DFT results

Ge₅SSe₂Te₂ (I4mm) by HSE06 -> mass density 5.540 g/cc, nearest-neighbor distance averaged over all atoms 2.603 angstrom, a-axis lattice constant 4.070 angstrom, lattice parameter c 29.25 angstrom, average nearest-neighbor distance at the 6-coordinate Ge site 2.907 angstrom
Zr4PdPt (P4/mmm) by EAM (force field) -> lowest Γ-point phonon frequency excluding acoustic modes (imaginary reported as negative) 67.15 cm-1
LiBaSrCuO₄ (Pmmm) by MS-PBEl -> formation energy from the elements -1.9 eV per atom
CsPbBr3 (Cmcm), +3.6% biaxial strain in the (010) plane, other dimensions held by HISS+SOC -> calculated VBM–CBM gap 2.9 eV
MgAl₃ (Fmmm) by HSE12 -> cell volume per atom 18 Å³/atom
Ga2Al4P3As3 (P3m1) by HLE17 -> m_h* (harmonic average over directions) 0.362 m_0
Cu₂MgSiSe₂Te₂ (Fmm2) by HSE06 -> a-axis lattice constant 8.345 angstrom, b 8.442 angstrom, lattice parameter c 11.36 angstrom, mass density 4.919 g/cc, nearest-neighbor distance averaged over all atoms 2.441 angstrom, average bond length from Se to its 4 closest atoms 2.470 angstrom
MgHg3O4 (I4/mmm) by PBEsol -> cell volume per atom 13 Å³/atom
Cd3HgZn2Se6 (P1) by vdW-DF-C09 (remark: doubtful: it includes the strain energy of another functional's geometry) -> formation energy referenced to the Imm2 phases of Cd₂ZnSe₃ and Hg₂ZnSe₃ 0.615 meV/atom
Hf2MoSiC4 (P3m1) by PET-OMAD-S (machine-learned potential) -> formation energy from the elements 0.1 eV per atom
RbCd₄P₂Sb (R-3m), on the lattice of RbCd4P2As by PBEsol (remark: without LO-TO splitting) -> top zone-centre optical mode 283 cm-1
MgCdZn2O4 (Pmm2) by rVV10 -> incompressibility 116 GPa
Cd₄SnTe₅ (Immm) by HSE06 -> calculated VBM–CBM gap 0.0 eV
TaNb₂Se₆H₃ (Cm) by r²SCAN+D3(BJ)+SOC -> formation energy from the elements -0.9 eV per atom
ZnInAsSe (R3m) by PBEsol -> formation energy from the elements -0.4 eV per atom
W₂NiAl₃ (R-3m) by optB88-vdW -> cell volume per atom 14 Å³/atom